First-principles data

At the r2SCAN level, Lu3Ru2Cu [P4/mmm, no. 123] shows a n(Lu 5d) per atom summed over filled states of 2.2, a centroid of the occupied Lu 5d PDOS (E_F = 0) of -2.19 eV, a n(Lu 4f) per atom summed over filled states of 14, a centroid of the occupied Lu 4f PDOS (E_F = 0) of -4.17 eV, a n(Ru 4d) per atom summed over filled states of 7.5 and a centroid of the occupied Ru 4d PDOS (E_F = 0) of -1.78 eV.

At the r2SCAN level, Mn2Cu4InSn [R-3m] shows an ω_p of 6.42 eV, a root mean square (RMS) electron velocity on the Fermi surface of 9.53 ×10⁵ m/s, a ρ·λ of 12.3 ×10⁻¹⁶ Ω m², a minimum plasma frequency of 6.33 eV, a ħω_p (max) of 6.46 eV and a best-axis ρλ of 12.1 ×10⁻¹⁶ Ω m².